DFT (r2SCAN) predicts that Cu1 Zn3 Zr2 (space group Pmm2) has a resistivity–mean free path product along the worst axis of 23.3 ×10⁻¹⁶ Ω m² and a current spin polarisation P of -5 %.

r²SCAN+rVV10 predicts that ZrSb (space group P63/mmc) has a resistivity–mean free path product along the worst axis of 42.8 ×10⁻¹⁶ Ω m².

DFT (r2SCAN) gives Ag1 Pd2 Sb2 (space group C2/m) a resistivity–mean free path product along the worst axis of 21.2 ×10⁻¹⁶ Ω m².

DFT (r2SCAN) gives Au5 Ga1 Y6 (space group Immm) a resistivity–mean free path product along the worst axis of 17.9 ×10⁻¹⁶ Ω m².

DFT (r2SCAN) gives As1 Pd8 Sc2 (space group P4/mmm) a resistivity–mean free path product along the worst axis of 45.7 ×10⁻¹⁶ Ω m².

DFT (r2SCAN) gives Ba8 In1 Mg2 (space group C2/m) a resistivity–mean free path product along the worst axis of 89.5 ×10⁻¹⁶ Ω m² and a current spin polarisation P of 71 %.

r²SCAN+rVV10 gives C2 La4 Se1 (space group R-3m) a resistivity–mean free path product along the worst axis of 68.6 ×10⁻¹⁶ Ω m².

DFT (r2SCAN) gives Ni3ZnB (space group Pmma) a resistivity–mean free path product along the worst axis of 19.6 ×10⁻¹⁶ Ω m².

DFT (r2SCAN) predicts that As3 Sc1 Y2 (space group P-3m1) has a resistivity–mean free path product along the worst axis of 76.5 ×10⁻¹⁶ Ω m².

DFT (r2SCAN) predicts that Hf2 Si4 W3 (space group P21/c) has a resistivity–mean free path product along the worst axis of 20.5 ×10⁻¹⁶ Ω m².

DFT (r2SCAN) predicts that MnFe (space group Pmmn) has a resistivity–mean free path product along the worst axis of 66.0 ×10⁻¹⁶ Ω m².

DFT (r2SCAN) gives Ru7 V3 (space group Immm) a resistivity–mean free path product along the worst axis of 17.7 ×10⁻¹⁶ Ω m².

DFT (r2SCAN) gives TiMnB (space group P-62m) a resistivity–mean free path product along the worst axis of 47.7 ×10⁻¹⁶ Ω m² and a current spin polarisation P of 52 %.

DFT (r2SCAN) gives Ni1 Zr4 (space group C2/m) a resistivity–mean free path product along the worst axis of 21.0 ×10⁻¹⁶ Ω m².

DFT (r2SCAN) predicts that Cu1 S5 Sr2 Ti1 (space group Cmc21) has a resistivity–mean free path product along the worst axis of 284 ×10⁻¹⁶ Ω m².

DFT (r2SCAN) gives Ge2 La1 Pt1 Ru1 (space group P4/nmm) a resistivity–mean free path product along the worst axis of 33.4 ×10⁻¹⁶ Ω m².